Zn$_2$KBO$_3$Cl$_2$ in No. 155, +1.6% biaxial strain in the (0001) plane, other dimensions held by HSE06@PBE → calculated smallest valence-to-conduction band gap at the same k-point 6.010 eV